Computed values

A neutral Cl-on-Li antisite (next to 1 Br and 5 Cl) in Li4Cl3Br in Cmmm (32-atom cell, from the pure elements) was studied in DFT (PBEsol) (remark: doubtful: it includes the strain energy of another functional's geometry), where its formation enthalpy equals 4.29 eV. A neutral Al vacancy in AgAl in R-3m (32-atom cell, Al-rich) was studied in DFT-LDA (remark: doubtful: it includes the strain energy of another functional's geometry), where its formation enthalpy equals 0.99 eV. A neutral O interstitial in NaAlSi in P4/nmm (24-atom cell, from the pure elements) was studied in DFT-LDA (remark: doubtful: it includes the strain energy of another functional's geometry), where its formation enthalpy equals -3.87 eV. A S_Se^× center (site 2 of 3) in ordered InSe0.75S0.25 in #156 (32-atom cell, from the pure elements) was studied in PBEsol+D3(BJ) (remark: doubtful: it includes the strain energy of another functional's geometry), where its formation enthalpy equals -0.27 eV. Within PBE+D3(BJ), a V_S^× center in 2H-tungsten disulfide in #194 (under +2.4% of biaxial strain in the (0001) plane, 24-atom cell, W-rich) is found to have a formation enthalpy of 2.39 eV. Within DFT (PBEsol), a V_Li^× center in Li3BaGaTe4 in #215 (36-atom cell, from the pure elements) is found to have a formation enthalpy of 1.16 eV. Within DFT (PBEsol), a H_i^× center in aluminum sulfide in #167 (40-atom cell, S-rich) is found to have a formation enthalpy of 2.02 eV. A Ga_In^× center (site 2 of 2) in ordered InAl0.5Ga0.5O3 in #146 (40-atom cell, from the pure elements) was studied in SevenNet-0 (machine-learned potential), where its formation enthalpy equals -0.56 eV. A V_Ga^× center (site 3 of 3) in InGa3Al2N6 in #156 (36-atom cell, from the pure elements) was studied in DFT (PBEsol) (remark: doubtful), where its formation enthalpy equals 7.32 eV. A V_C^× center in Ti3CN2 in #164 (48-atom cell, from the pure elements) was studied in r2SCAN+rVV10 (remark: doubtful: it includes the strain energy of another functional's geometry), where its formation enthalpy equals 1.47 eV. A S_i^× center in ordered GaSe0.5S0.5 in #160 (52-atom cell, from the pure elements) was studied in MACE-MPA-0+D3(BJ) (machine-learned potential), where its formation enthalpy equals 0.58 eV. Within DFT (PBEsol), a neutral Ti-on-Zr antisite in ZrTiN2 in R-3m (32-atom cell, from the pure elements) (remark: doubtful: it includes the strain energy of another functional's geometry) is found to have a formation enthalpy of 0.35 eV. A V_O^× center (5-fold site) in Ba2LaCu3O6 in #123 (24-atom cell, from the pure elements) was studied in AM05 (remark: doubtful: it includes the strain energy of another functional's geometry), where its formation enthalpy equals 4.37 eV. Within SevenNet-0 (machine-learned potential), a neutral Si-on-Mg antisite in Mg4SnSiO8 in F-43m (28-atom cell, from the pure elements) is found to have a formation enthalpy of 3.67 eV. Within DFT (PBEsol), a V_Al^× center in MgAl2S2Se2 in #109 (28-atom cell, from the pure elements) is found to have a formation enthalpy of 5.33 eV. Within DFT (PBEsol), a V_Ti^× center in Ti2CO in #166 (28-atom cell, from the pure elements) is found to have a formation enthalpy of 3.44 eV. Within DFT (PBEsol), a neutral H interstitial in α-cristobalite SiO2 in P43212 (24-atom cell, Si-rich) is found to have a formation enthalpy of 2.40 eV. Within DFT (PBE), a Pt_Ti^× center in ordered Zr0.5Ti0.5PtSn in #160 (24-atom cell, from the pure elements) is found to have a formation enthalpy of 3.32 eV. Within DFT (PBE), an As_Ga^× center (4-fold site) in GaAlNAs in #156 (32-atom cell, from the pure elements) is found to have a formation enthalpy of 1.18 eV. An In_Ga^× center (next to 1 Ga and 3 Te) in ordered In0.25Ga0.75Te0.5Se0.5 in #156 (32-atom cell, from the pure elements) was studied in DFT-LDA (remark: doubtful: it includes the strain energy of another functional's geometry), where its formation enthalpy equals 0.19 eV. A V_Nb^× center in ordered Ta0.5Nb0.5C in #156 (36-atom cell, from the pure elements) was studied in DFT (PBE), where its formation enthalpy equals 5.04 eV. A V_Ga^× center (site 2 of 4) in Ga4Al2P5Sb in #1 (24-atom cell, from the pure elements) was studied in DFT (PBE) (remark: doubtful: it includes the strain energy of another functional's geometry), where its formation enthalpy equals 3.37 eV. Within DFT (PBEsol), a V_Hf^× center in a sheet of hafnium disulfide (36-atom cell, Hf-rich) is found to have a formation enthalpy of 6.63 eV. Within DFT (PBEsol), a V_Si^× center (site 12 of 15) in ordered Ge0.0625Si0.9375 in #156 (48-atom cell, Ge-rich) (remark: doubtful) is found to have a formation enthalpy of 2.58 eV.